First-principles data

- FeSi15H14 [P1]: r2SCAN meta-GGA formation enthalpy 0.09 eV/atom
- ordered Cs₀.₅Rb₀.₅Ni₉In₈Sb₂ [No. 160]: r2SCAN+rVV10 crystal elongation from the Wulff construction 1, equilibrium crystal shape (ECS) flatness 8.6, fraction of the Wulff shape covered by the predominant {hkl} family 82 %, ⟨γ⟩_Wulff 0.32 J/m², sphericity of the Wulff shape 0.47
- (102)-oriented AgZn₂InTe₄ surface [No. 121]: r2SCAN+rVV10 surface energy 0.42 J/m²
- NaPaSb₂ [No. 166]: r2SCAN+rVV10 net spin moment 0.00 μ_B/atom
- BiTaO₄ [No. 2]: r2SCAN+rVV10 formation enthalpy -2.47 eV/atom
- K8Ba7SnNb8S32 [Pm]: HSEsol computed energy gap 2.86 eV
- Ti2Ir3 [I4/mmm], (001) surface, slab: large: r2SCAN meta-GGA ΔE_F* (r2SCAN) -0.11 eV
- GdSc₂₂CrTe₁₂Se₂₄ [No. 6]: r2SCAN+rVV10 (remark: the magnetic order is undecided) net spin moment 0.07 μ_B/atom
- LiAlSi₂As₄ [No. 31]: r2SCAN meta-GGA bulk elastic modulus 63 GPa
- (010)-oriented K₁₆Cd₈OTe₁₅ surface [No. 31]: r2SCAN meta-GGA (remark: on (010), O next to K, H to O) r2SCAN dissociative adsorption energy of H₂O (adjacent fragments) -1.46 eV
- La₃BiS₂ [No. 164]: r2SCAN+rVV10 bulk elastic modulus 73 GPa
- Cs₂Sc₁₁In₆ [No. 166]: r2SCAN+rVV10 crystal density 4.15 g cm⁻³, formation energy with respect to competing phases 90 meV atom⁻¹, cohesive energy per atom 3.71 eV/atom, electronic DOS g(EF) 0.90 per eV per atom
- RbBiO3 [R-3]: r2SCAN meta-GGA shear modulus G 25 GPa, Young's modulus E 66 GPa
- H₂Si₂O₃ [No. 166]: HSE06 hybrid DFT computed energy gap 8.14 eV
- NbXeF₇ [No. 2]: a fit to the RPA's screening (on r2SCAN's bands) range-separation parameter μ 1.32 Å⁻¹
- ordered CdSe₀.₇₅S₀.₂₅ [No. 31]: r2SCAN+rVV10 crystal density 5.42 g cm⁻³, formation energy with respect to competing phases 2 meV atom⁻¹, cohesive energy per atom 2.80 eV/atom
- SnB₃O₆ [No. 3]: r2SCAN meta-GGA crystal density 3.40 g cm⁻³, formation energy with respect to competing phases 89 meV atom⁻¹, cohesive energy per atom 6.13 eV/atom
- (101̄0)-oriented Sc₄As₃Se surface [No. 187]: r2SCAN meta-GGA (remark: on the As side of (10−10), N next to Sc, H to As and Sc) NH₃ dissociation barrier relative to the adsorbed molecule at the r2SCAN level 0.91 eV, energy of the NH₃ dissociation transition state with the r2SCAN functional -0.33 eV, r2SCAN dissociative adsorption energy of NH₃ (adjacent fragments) -0.81 eV
- V₁₃S₂₄ [No. 12]: r2SCAN meta-GGA shear modulus G 13 GPa, Young's modulus E 32 GPa
- (112̄0)-oriented Pt₂ZrAl surface [No. 194]: DFT (PBEsol) work function Φ 4.51 eV
- Be2SnGe2As2Te [P-4m2]: r2SCAN meta-GGA bulk elastic modulus 65 GPa
- ZrNi₄Cd [No. 216]: r2SCAN meta-GGA volume per atom 13.3 Å³/atom
- CsAcTe₂ [No. 227]: r2SCAN+rVV10 net spin moment 0.00 μ_B/atom
- (0001)-oriented Hf₂Ag₂N surface [No. 164]: r2SCAN meta-GGA surface energy 0.91 J/m²